DFT results

tetragonal Pt4Si (P4/nmm), (100) slab, 7.9 Å slab / DFT (PBEsol) / computed VBM–CBM gap 0.00 eV
TaCo2 (Fd-3m) / PBEsol+DMFT / computed VBM–CBM gap 0.00 eV
orthorhombic HgZnTe2 (Pna2_1), (100) slab, 11.5 Å slab / HISS / computed VBM–CBM gap 1.93 eV
orthorhombic GaO (Immm), (010) slab, 4.0 Å slab / hybrid DFT (HSE06) / computed VBM–CBM gap 3.71 eV
Sc4AgCu (P4/mmm), (110) surface, 4.6 Å film / r2SCAN+D3(BJ) / computed VBM–CBM gap 0.00 eV
rhombohedral Rb2AuCl (R-3m), (10-10) slab, 6.8 Å slab / r2SCAN+D3(BJ) / computed VBM–CBM gap 1.43 eV
tetragonal Ca5Pd4Ag (P4/mmm), (110) slab, 9.9 Å slab / DFT (r2SCAN) / computed VBM–CBM gap 0.00 eV
Fe4PtNi, (110) film, about 8 Å thick (on the ordered crystal's own axes), with Co for the outermost Fe / hybrid DFT (HSE06) / computed VBM–CBM gap 0.00 eV